## FeTaF6 in Fm-3m, +2% uniaxial strain along [001]
CHGNet 0.3.0 (machine-learned potential) results
volume: 17.2 Å³ per atom